Computed values

* HgZnSiTe4 in I-4: GGA-PBE volume 33.5 Å³ per atom
* YIn3O6 in R3: HSE06@PBE calculated smallest direct gap 3.537 eV
* AlVO2Se2 in P-6m2: PBE+D3(BJ) energy of formation -0.95 eV per atom
* CdZn3S2Se2 in P3m1, uniaxial [1-100] strain of -2.4%: GGA-PBE energy relative to the unstrained cell 2.963 meV/atom, uniaxial stress, positive in tension -1.618 GPa
* half-Heusler ScPtSb: rev-vdW-DF2 calculated band gap 0.64 eV
* Al8C3Si3 in Cm, (001)-plane biaxial strain: -1%: GGA-PBE longest distance from C to its first shell of neighbours 2.177 Å, strain normal to the (001) plane 0.653 %
* cubic CaTiO3 in Pm-3m: GGA-PBE lattice constant a 3.880 Å, density 3.865 g/cm³, mean distance to the nearest neighbour 2.101 Å, shortest distance from O to its first shell of neighbours 1.940 Å, longest distance from O to its first shell of neighbours 1.940 Å [experimental value: a = 3.897 Å (cubic perovskite, high-temperature phase, above about 1400 C); CaTiO3 (orthorhombic perovskite, Pnma): density = 4.03 g/cm³]
* MgSnO2 in Pmm2: LDA (remark: doubtful: it includes the strain energy of another functional's geometry) energy of formation -1.82 eV per atom
* Cu3Si (tricopper silicide) in P-6m2: PBEsol+D3 density of states within about 0.2 eV of the Fermi level 0.324 states/eV per atom
* In5BN6 in Cm: PET-OMAD-S (machine-learned potential) energy of formation 0.01 eV per atom
* ZnPdAl2 in Fm-3m: revPBE lowest optical phonon at the zone centre (negative if imaginary) 76.85 cm⁻¹
* HfSiC2 in P63mc: MACE-MPA-0 (machine-learned potential) volume 13.5 Å³ per atom
* MgCdHg3Se5 in Imm2: PET-OMat-S (machine-learned potential) (remark: without LO-TO splitting) top optical phonon 273 cm⁻¹
* Bi3Sb in Pm: LDA volume 33.1 Å³ per atom
* RuV2NbO8 in Cmmm: GGA-PBEsol energy of formation -2.25 eV per atom
* Pt4Na7Sb in R3: PET-MAD-S 1.6 (machine-learned potential) volume 25.5 Å³ per atom